First-principles data

* gas-phase insertion WH2Cp2 + SiCl2 → WH(SiHCl2)Cp2: r²SCAN-D4//ωB97X-D3(BJ) (remark: the same calculation in ωB97M-V missed its lab check on activation energies) enthalpy of activation at 298 K (singlet pathway, from separated reactants) 13.6 kJ mol⁻¹